hydroxylated α-cristobalite SiO2(101) (single silanols, 4.9 OH/nm²), C atom (in C6H18HfMgN3O; bonded to 3 H and N; one of 6 alike) of the adsorbed product of the step Mg-O-H* + Hf(NMe2)4 → Mg-O-Hf(NMe2)3* + HNMe2 (earlier: MgCp2 binds at O-H and loses Cp as CpH, then H2O replaces the grafted group's Cp with OH, releasing CpH), areal coverage of 0.61 per square nanometer / r2SCAN+rVV10 (remark: the product may have lower forms) / smallest bond length d(C–H) 1.09 Å / max. C-H bond distance 1.10 Å / C–N bond length 1.45 Å / vertical position with respect to the top non-H surface atom prior to adsorption 6.0 Å
clean amorphous InGaZnO4, C atom (bonded to 3 H and N; C-N 1.44 Å; one of 7 alike) of intact adsorbed Sn(NMe2)4, areal coverage of 0.86 per square nanometer / r2SCAN+rVV10 (remark: one small patch, and a learned potential made the glass) / smallest bond length d(C–H) 1.09 Å / max. C-H bond distance 1.10 Å / vertical position with respect to the top non-H surface atom prior to adsorption 3.5 Å
pristine tungsten (110) substrate, C atom (in C8H13Pt; bonded to 3 H and Pt, and to W of the surface) of reacted Pt(MeCp)Me3 (split into C8H13Pt (on W) and CH3 (on W)), areal coverage of 0.88 per square nanometer / r2SCAN+rVV10 (remark: other products may be lower) / smallest bond length d(C–H) 1.09 Å / max. C-H bond distance 1.17 Å / C–Pt bond length 2.12 Å / C–W(surf) bond length 2.51 Å / vertical position with respect to the top non-H surface atom prior to adsorption 2.4 Å
bare (0001) β-Si3N4, C atom (in C3H9Si; bonded to 3 H and Si; C-Si 1.86 Å) of the adsorbed product of the step SiMe3(NMe2) → SiMe3* + NMe2*, areal coverage of 0.67 per square nanometer / r2SCAN+rVV10 (remark: the surface is metastable, as it has a lower form; the product may have lower forms) / smallest bond length d(C–H) 1.08 Å / max. C-H bond distance 1.10 Å / vertical position with respect to the top non-H surface atom prior to adsorption 1.7 Å
clean (110)-oriented RuAl surface, C atom (in C8H10O2Ru; bonded to 3 H and C; one of 2 alike) of reacted tricarbonyl(2,3-dimethylbutadiene)ruthenium (split into C8H10O2Ru (on Al and Ru) and CO (on Ru)), areal coverage of 1.00 per square nanometer / r2SCAN+rVV10 (remark: other products may be lower) / smallest bond length d(C–H) 1.09 Å / max. C-H bond distance 1.10 Å / bond length d(C-C) 1.50 Å / vertical position with respect to the top non-H surface atom prior to adsorption 4.9 Å
clean (110)-oriented NiAl surface, C atom (bonded to 3 H and N; C-N 1.45 Å; one of 2 alike) of intact adsorbed Ti(NMe2)4, areal coverage of 1.08 per square nanometer / r2SCAN+rVV10 / smallest bond length d(C–H) 1.09 Å / max. C-H bond distance 1.10 Å / vertical position with respect to the top non-H surface atom prior to adsorption 5.2 Å
pristine rhodium (111) substrate, C atom (bonded to 2 H and 2 C; C-C 1.51 to 1.52 Å) of intact adsorbed BuSH, areal coverage of 1.01 per square nanometer / r2SCAN+rVV10 (remark: at best metastable, as a reacted form is lower) / smallest bond length d(C–H) 1.10 Å / max. C-H bond distance 1.11 Å / vertical position with respect to the top non-H surface atom prior to adsorption 3.3 Å
Ru(0001), with a quarter layer of O in hcp hollows (2×2), C atom (bonded to 3 H and C; one of 3 alike) of intact adsorbed GaEt3, coverage 0.99 per nm² / r2SCAN+rVV10 (remark: at best metastable, as a reacted form is lower) / smallest bond length d(C–H) 1.09 Å / max. C-H bond distance 1.13 Å / bond length d(C-C) 1.52 Å / vertical position with respect to the top non-H surface atom prior to adsorption 1.8 Å
Si(100)-(2×1):H,OH with one of each on every dimer and all OH along the same edge of the row, C atom (in a molecule with no bond to the surface; bonded to 3 H and O) of intact adsorbed MeOH, areal coverage of 0.85 per square nanometer / r2SCAN+rVV10 / smallest bond length d(C–H) 1.09 Å / max. C-H bond distance 1.10 Å / C–O bond length 1.43 Å / vertical position with respect to the top non-H surface atom prior to adsorption 1.2 Å
hydroxylated monoclinic HfO2(-111), with 2.3 terminal OH and 2.3 bridging OH per nm², C atom (in C6H16HfN2; bonded to 3 H and N; C-N 1.45 Å) of the adsorbed product of the step O-H* + O-Hf(NEtMe)3* → (O)2Hf(NEtMe)2* + HNEtMe (earlier: Hf(NEtMe)4 binds at O-H and loses NEtMe as HNEtMe), coverage 0.76 per nm² / r2SCAN+rVV10 (remark: the product may have lower forms) / smallest bond length d(C–H) 1.09 Å / max. C-H bond distance 1.10 Å / vertical position with respect to the top non-H surface atom prior to adsorption 3.3 Å
bare Cu(111), C atom (bonded to 3 H and Si; one of 3 alike) of intact adsorbed SiMe3Cl, coverage 1.14 per nm² / r2SCAN+rVV10 / smallest bond length d(C–H) 1.09 Å / max. C-H bond distance 1.10 Å / C–Si bond length 1.85 Å / vertical position with respect to the top non-H surface atom prior to adsorption 3.5 Å
clean NiSi(010) slab (Miller indices referred to the Pnma cell with b shortest), C atom (bonded to 3 H and N; one of 4 alike) of intact adsorbed SiH2(NMe2)2, areal coverage of 0.89 per square nanometer / r2SCAN+rVV10 (remark: the thin slab distorts; the surface is metastable, as it has a lower form) / smallest bond length d(C–H) 1.09 Å / max. C-H bond distance 1.10 Å / C–N bond length 1.45 Å / vertical position with respect to the top non-H surface atom prior to adsorption 4.2 Å
Ir(111)-(2×2) with 0.25 ML of O in fcc sites, C atom (in C2H5Ga; bonded to 3 H and C) of reacted GaEt3 (split into C2H5Ga (on Ir and O), C2H5 (on O) and C2H5 (on Ir)), areal coverage of 0.98 per square nanometer / r2SCAN+rVV10 (remark: other products may be lower) / smallest bond length d(C–H) 1.09 Å / max. C-H bond distance 1.10 Å / bond length d(C-C) 1.53 Å / vertical position with respect to the top non-H surface atom prior to adsorption 2.4 Å
pristine molybdenum (110) substrate, C atom (bonded to 2 H, C and Zn, and to Mo of the surface) of intact adsorbed ZnEt2, areal coverage of 0.89 per square nanometer / r2SCAN+rVV10 (remark: at best metastable, as a reacted form is lower) / smallest bond length d(C–H) 1.10 Å / max. C-H bond distance 1.11 Å / bond length d(C-C) 1.52 Å / C–Zn bond length 2.21 Å / C–Mo(surf) bond length 2.37 Å / vertical position with respect to the top non-H surface atom prior to adsorption 2.5 Å
clean (0001)-oriented α-Al2O3 surface, C atom (in C2H5; bonded to 3 H and C) of reacted GaEt3 (split into C4H10Ga (on Al and O) and C2H5 (on Al)), areal coverage of 0.73 per square nanometer / r2SCAN+rVV10 (remark: other products may be lower) / smallest bond length d(C–H) 1.09 Å / max. C-H bond distance 1.10 Å / bond length d(C-C) 1.54 Å / vertical position with respect to the top non-H surface atom prior to adsorption 2.9 Å
bare TiN(100), C atom (bonded to 3 H and C; one of 2 alike) of intact adsorbed AlMe2(OiPr), coverage 0.86 per nm² / r2SCAN+rVV10 / smallest bond length d(C–H) 1.09 Å / max. C-H bond distance 1.10 Å / bond length d(C-C) 1.52 Å / vertical position with respect to the top non-H surface atom prior to adsorption 3.2 Å